Calculated properties

compound & symmetry & case & method & remark & result \\
\hline
beta-Si$_{3}$N$_{4}$ & - & C–P defect pair ($\mathrm{C_{N}}$–$\mathrm{P_{Si}}$), charge -1, spin 1/2, on the N site with 3 Si at a mean 1.74 Å, about Cs symmetry, nucleus: N with 1 P at 1.73 Å and 2 Si at 1.73 to 1.75 Å, 1.73 Å from the atom with the most spin & r2SCAN on HSE06 geometries & this charge is never the stable one; in a test radical the isotropic part was over 25% off the all-electron value & ¹⁴N isotropic hyperfine coupling constant 11.9 MHz; nitrogen-14 anisotropic hyperfine parameter (A∥ − a)/2 0.66 MHz \\
hexagonal GaN & - & vacancy–vacancy defect pair ($\mathrm{V_{Ga}}$–$\mathrm{V_{N}}$), charge +2, spin 1, about Cs symmetry, nucleus: N with 3 Ga at 1.87 to 1.89 Å, 3.39 Å from the atom with the most spin & PBEsol on HSE06 geometries & - & ¹⁴N isotropic hyperfine coupling constant 13.7 MHz; nitrogen-14 anisotropic hyperfine parameter (A∥ − a)/2 6.48 MHz; C$_{Q}$(¹⁴N) 0.45 MHz; local spin population from Voronoi analysis 0.292 electrons \\
wurtzite AlN & - & As substitutional on Al, charge -3, spin 1/2, about C1 symmetry, nucleus: N with 3 Al at 1.79 to 1.81 Å, 2.57 Å from the atom with the most spin & DD-PBE0 on HSE06 geometries & this charge is never the stable one & ¹⁴N isotropic hyperfine coupling constant 42.3 MHz; nitrogen-14 anisotropic hyperfine parameter (A∥ − a)/2 8.53 MHz; C$_{Q}$(¹⁴N) -0.23 MHz; local spin population from Voronoi analysis 0.174 electrons \\
Si2N2O & Cmc21 & vacancy of Si, charge +1, spin 1/2, about C1 symmetry, nucleus: N with 3 Si at 1.72 Å, 2.77 Å from the atom with the most spin & HSE06 & the state is in doubt & ¹⁴N isotropic hyperfine coupling constant -0.13 MHz; nitrogen-14 anisotropic hyperfine parameter (A∥ − a)/2 0.75 MHz; C$_{Q}$(¹⁴N) -2.03 MHz; EFG asymmetry parameter η 0.02; local spin population from Voronoi analysis 0.011 electrons; p-projected spin magnetization within the atom's PAW sphere 0.009 electrons \\